Computed values

At the transition-state theory on optB88-vdW//r2SCAN+rVV10 (no better than guessing on published processes) level, the initial uptake of RuO4 after the inhibitor 1,3-dimethylimidazol-2-ylidene (100 Pa; a full layer wherever it stays) on clean TiN(100) slab versus an a-Si3N4 slab with mixed termination (4.3 NH2 + 4.3 NH per nm²) (precursor supplied at 10 Pa) (remark: r2SCAN+rVV10 missed its lab check on sticking probabilities; first steps on ideal surfaces, not a film's selectivity; one patch of a glass that a learned potential made; the limits are for a further step that takes 1 s or no time; the slab has a lower form; this approach missed its lab check on selectivity; uptake on TiN(100) is rough) shows a lower limit of log10 of the uptake rate on TiN(100) over that on Si3N4 (350 °C) of 6.7 and a upper limit of log10 of the uptake rate on TiN(100) over that on Si3N4 (350 °C) of 8.4.